First-principles data

When beta-GaAlO3 (100) (d_slab = 17.5 Å) is calculated with PET-MAD-S 1.6 (machine-learned potential), the surface formation energy is 0.84 J/m².
We ran PBE on B2 HfRu (110) (space group Pm-3m) (d_slab = 4.5 Å) (remark: doubtful: it includes the strain energy of another functional's geometry) and found that its surface formation energy is 2.20 J/m².
When MnZn (110) (space group Pm-3m) (d_slab = 10.4 Å) is calculated with LDA (remark: doubtful: it includes the strain energy of another functional's geometry), the surface formation energy is 2.19 J/m².
When PtAu (101) (space group P4/mmm) (d_slab = 3.7 Å) is calculated with PET-OMat-S (machine-learned potential), the surface formation energy is 1.25 J/m².
We ran PBE on the (010) surface of VCoSi (space group Pnma) (7.1 Å film) and found that its surface formation energy is 2.98 J/m².
When the (001) surface of titania(B) (space group C2/m) (d_slab = 12.5 Å) is calculated with PBEsol, the surface formation energy is 0.56 J/m². As measured, TiO2 (rutile, P42/mnm) has a mean surface energy of 2.2 J/m² (surface enthalpy).
When NiPdSi (110) (space group F-43m) (d_slab = 9.8 Å) is calculated with PBEsol (remark: doubtful: it includes the strain energy of another functional's geometry), the surface formation energy is 1.53 J/m².
We ran PET-OMAD-S (machine-learned potential) on the (001) surface of rock-salt ScSe (space group Fm-3m) (10.9 Å film) and found that its surface formation energy is 0.44 J/m².